Computed values

compound; symmetry; theory; result
Pd5InTe; P4/mmm; r²SCAN; "phonon-limited resistivity at 300 K along the best direction in r2SCAN 22.13 μΩ cm; ratio of the highest to the lowest resistivity by direction in r2SCAN 1.33; phonon-limited resistivity at 77 K by Ziman's formula in r2SCAN 5.25 μΩ cm; rise of the phonon-limited resistivity with temperature at 300 K in r2SCAN 0.347 % per K; Drude lifetime of the electrons at 300 K 14.74 fs; plasma energy in r2SCAN 3.54 eV"
Er2NCl2; P-3m1; r²SCAN; phonon-limited resistivity at 300 K along the best direction in r2SCAN 35.71 μΩ cm
Hf4ZrN5; I4/m; r²SCAN; "phonon-limited resistivity at 300 K along the best direction in r2SCAN 15.62 μΩ cm; ratio of the highest to the lowest resistivity by direction in r2SCAN 1.24; phonon-limited resistivity at 77 K by Ziman's formula in r2SCAN 2.35 μΩ cm; rise of the phonon-limited resistivity with temperature at 300 K in r2SCAN 0.407 % per K; Drude lifetime of the electrons at 300 K in r2SCAN 4.2 fs; plasma energy in r2SCAN 8.03 eV"
Sc6AsS3; P21/m; r²SCAN; phonon-limited resistivity at 300 K along the best direction in r2SCAN 126.23 μΩ cm
Mo2WTi3B4; Amm2; r²SCAN; "phonon-limited resistivity at 300 K along the best direction in r2SCAN 7.64 μΩ cm; ratio of the highest to the lowest resistivity by direction in r2SCAN 2.19; phonon-limited resistivity at 77 K by Ziman's formula in r2SCAN 0.75 μΩ cm; rise of the phonon-limited resistivity with temperature at 300 K 0.450 % per K; Drude lifetime of the electrons at 300 K in r2SCAN 26.2 fs; plasma energy in r2SCAN 3.95 eV"
Al3Ni2La5; Cmcm; r²SCAN; phonon-limited resistivity at 300 K along the best direction in r2SCAN 183.09 μΩ cm
Nd2RhCu; P21/m; r²SCAN; phonon-limited resistivity at 300 K along the best direction in r2SCAN 30.64 μΩ cm
Tb5As4S; I4/m; r²SCAN; phonon-limited resistivity at 300 K along the best direction in r2SCAN 18.74 μΩ cm
Al3Cu7Pr2; P2/m; r²SCAN; phonon-limited resistivity at 300 K along the best direction in r2SCAN 16.95 μΩ cm
BaCu2Al3; P6/mmm; r²SCAN; "phonon-limited resistivity at 300 K along the best direction in r2SCAN 12.63 μΩ cm; ratio of the highest to the lowest resistivity by direction in r2SCAN 1.65; phonon-limited resistivity at 77 K by Ziman's formula in r2SCAN 2.53 μΩ cm; rise of the phonon-limited resistivity with temperature at 300 K in r2SCAN 0.370 % per K; Drude lifetime of the electrons at 300 K 11.8 fs; plasma energy in r2SCAN 4.92 eV"
Sc5SbSe4; Immm; r²SCAN; "phonon-limited resistivity at 300 K along the best direction in r2SCAN 49.56 μΩ cm; ratio of the highest to the lowest resistivity by direction in r2SCAN 1.24; phonon-limited resistivity at 77 K by Ziman's formula in r2SCAN 10.87 μΩ cm; rise of the phonon-limited resistivity with temperature at 300 K in r2SCAN 0.349 % per K; Drude lifetime of the electrons at 300 K in r2SCAN 4.0 fs; plasma energy in r2SCAN 4.68 eV"
GaTa2C MAX phase; P6_3/mmc; r²SCAN; "phonon-limited resistivity at 300 K along the best direction in r2SCAN 14.69 μΩ cm; ratio of the highest to the lowest resistivity by direction in r2SCAN 3.54; phonon-limited resistivity at 77 K by Ziman's formula in r2SCAN 2.91 μΩ cm; rise of the phonon-limited resistivity with temperature at 300 K in r2SCAN 0.389 % per K; Drude lifetime of the electrons at 300 K in r2SCAN 10.0 fs; plasma energy in r2SCAN 5.02 eV"